Computed values

| Formula | Case | Method | F–Ga bond length (additional bond between the reactants) [Å] | Bond order (Mayer) of the additional F···Ga bonding interaction between the reactants | Hirshfeld fragment charge (first reactant) [e] |
|---|---|---|---|---|---|
| product complex of the vapor-phase ligand redistribution WOF4 + Ga(CH3)3 → WO(CH3)F3 + Ga(CH3)2F | singlet | ωB97X-V | 2.07 | 0.31 | -0.20 |